Computed values

PBE0 run on ordered Ge0.25Si0.75O2 (P2/m, monoclinic), -1.2% strain applied along the [100] axis finished: theoretical minimum direct energy gap = 6.232 eV
DFT (PBEsol) run on Ga3AlPAs3 (R3m), -1% biaxial strain in the (0001) plane finished: atomic volume = 21.7 Å^3/atom
DFT-LDA run on dicobalt germanide (Pnma, orthorhombic) finished: DOS within ~0.4 eV of E_F = 1.057 states/eV per atom, near-E_F spin polarization = -42.29 %, largest local spin magnetic moment μ_spin = 0.888 μ_B
EAM (force field) run on CoPtNi2 (Cmmm) finished: atomic volume = 11.6 Å^3/atom
DFT (PBE) run on As2 Ba1 Pt2 Sr1 (P-3m1, trigonal) finished: atomic volume = 25.7 Å^3/atom
PET-OMAD-S (machine-learned potential) run on HfVSi4 (Amm2) (remark: without LO-TO splitting) finished: highest optical phonon frequency at Γ = 455 1/cm
DFT (PBE) run on Ge1 N2 O1 Si1 (P2_1, monoclinic), (100) in-plane biaxial strain of -2% finished: atomic volume = 12.8 Å^3/atom
GFN1-xTB (tight binding) run on Al2 Ga1 P3 (P3m1, trigonal) finished: atomic volume = 21.8 Å^3/atom
GW (G0W0 from PBE) run on rutile magnesium fluoride, uniaxial strain ∥ [110]: +1.6%, transverse dimensions constant finished: theoretical band gap = 11.01 eV; vs measured: unstrained MgF2 (P42/mnm): band gap = 12.0 eV
MACE-MPA-0 (machine-learned potential) run on Fe2 O6 Sr1 Ti1 (R3, rhombohedral) finished: bulk elastic modulus = 154 GPa
DFT (PBEsol) run on Al1 Mn2 P3 (P-6m2, hexagonal), under 9 GPa pressure finished: lattice parameter a = 3.530 Å, c-axis length = 6.995 Å, density ρ = 5.053 g/cc, mean NN distance = 2.268 Å
optB88-vdW run on ordered Ga2Se0.5Te2.5 (R-3m, rhombohedral) finished: heat of formation = -0.22 eV per atom
r2SCAN meta-GGA run on Hf3ZrTiN5 (Imm2) finished: longest Zr–neighbour distance in the first coordination sphere = 2.307 Å
DFT (PBEsol) run on Ge1 N8 Si4 Sn1 (Pm, monoclinic) finished: theoretical minimum direct energy gap = 2.795 eV
DFT (PBE) run on Zn6TeSe5 (R32), on the lattice of Mn6TeSe5 finished: mean NN distance = 2.614 Å, ⟨d_NN⟩ (Zn site, 8-fold coordination) = 2.814 Å
SevenNet-0 (machine-learned potential) run on F4 Fe1 Li1 (I4_1/amd, tetragonal), under 5 GPa pressure (remark: not the ground state) finished: atomic volume = 10.8 Å^3/atom
MS2 run on cubic PbZrO3 (Pm-3m) finished: reciprocal of the direction-averaged inverse hole effective mass = 0.453 mₑ
RPBE run on Sc3GaO6 (R3), on the lattice of In3GaO6 finished: theoretical band gap = 3.85 eV
PBEsol+D3 run on Al3SbAs2 (P3m1), -4.5% biaxial strain in the (0001) plane, other dimensions held (remark: doubtful: the gap is so narrow that the bands may be crossed or inverted) finished: theoretical band gap = 0.04 eV
PBE+D3 run on ordered Sn0.75Si0.25C (P-43m, cubic), (001) in-plane biaxial strain of +1.6% finished: average electron effective mass = 0.41 mₑ
r2SCAN meta-GGA run on Cu2Mn2AsBi (P4mm) finished: net spin moment = 1.45 μB/atom
DFT (PBE) run on K2 Mo1 S6 Zr1 (P4/mmm, tetragonal), under 6 GPa pressure finished: DOS within ~0.2 eV of E_F = 0.435 states/eV per atom
DFT (PBE) run on O5 Sb1 Ta1 (Pmma, orthorhombic), under 8 GPa pressure finished: theoretical band gap = 0.66 eV
PET-OMAD-S+D3(BJ) (machine-learned potential) run on 2H-silver indium oxide finished: lowest ω_opt(Γ) (< 0 if imaginary) = 23.53 1/cm